Simulation summary

β-Si3N4(0001) (NH2: 6.0 nm⁻², NH: 6.0 nm⁻²), band of the umbrella of CH3 bonded to N (4 modes per cell) at the reacting site after the step N-H* + HfCp(NMe2)3 → N-Hf(C5H5)(NMe2)2* + HNMe2, supercell cross-section 1.5 nm² by rev-vdW-DF2 (remark: not checked against measurements; the product may have lower forms) => infrared intensity (per cell, field normal to the surface) 0.7 km/mol
otherwise H-covered Si(110), band of the scissor of SiH2 bonded to two Si (one mode per cell) at the reacting site before the step Si2H5* → SiH* + SiH4(g) (at two bonded surface atoms (Si-Si2H5 and Si-H)), 1.3 nm² cell by PBEsol (remark: not checked against measurements; rough, from few k-points) => infrared intensity (per cell, summed over both in-plane directions) 81 km/mol
α-cristobalite SiO2(101) slab bearing 4.9 single silanols (≡Si-OH) per square nanometer of surface, band of the O-H stretch of hydrogen-bonded OH bonded to Mo (one mode per cell) at the reacting site after the step O-MoCl4* + H2O → O-MoCl3(OH)* + HCl (earlier: MoCl5 binds at O-H and loses Cl as HCl), supercell cross-section 1.6 nm² by PBEsol (remark: not checked against measurements; the product may have lower forms) => infrared intensity (per cell, field normal to the surface) 200 km/mol